When IrKSe2 (R3m, #160) is calculated with PBEsol, the elastic stiffness c13 is 35.49 GPa, the elastic stiffness c33 is 75.73 GPa, the elastic stiffness c44 is 25.23 GPa, the ν_H is 0.279, the polycrystalline longitudinal elastic wave velocity v_l is 3.836 km s⁻¹ and the transverse wave speed c_T in a polycrystalline solid is 2.123 km s⁻¹.

When Pd2Zr3Hf (P4mm, #99) (under 8 GPa pressure) is calculated with r2SCAN+SOC, the V/N is 18.8 Å³/atom.

When AgCuCl2 (P-4m2, #115) is calculated with PET-OMat-S (machine-learned potential), the V/N is 23.2 Å³/atom.

We ran GW (G0W0@HSE06) on Mg2BaAsSb (P3m1, #156) and found that its calculated min. direct gap is 1.993 eV.

When RuCrZrV (P4mm, #99) is calculated with LAK (remark: doubtful: it includes the strain energy of another functional's geometry), the ΔE_f is -0.14 eV atom⁻¹.

We ran LDA on CdZn3Se3Te (Pmm2) and found that its calculated band gap E_g is 0.73 eV.

When Ru2Ni2Sr2Si3Ge (C2, #5) is calculated with PBEsol, the calculated band gap E_g is 0.00 eV.

We ran PBEsol on CsRbAg2BrCl3 (Cm) and found that its static relative permittivity is 7.2.

We ran rMS-RPBEl on InAg2BS4 (I-4, #82) and found that its hole conductivity effective mass (directional harmonic mean) is 0.813 mₑ.

When Ga2Ir3RuCa4Si2 (Fmm2, #42) is calculated with r2SCAN, the average distance from Ru to its 4 nearest neighbors is 2.444 Å.

We ran r2SCAN on Mg5Cd2S7 (R3m, #160) and found that its bulk elastic modulus is 60 GPa.

When Rh3Sc2Mg2 (R-3m, #166) is calculated with LDA (remark: doubtful: it includes the strain energy of another functional's geometry), the ΔE_f is -0.67 eV atom⁻¹.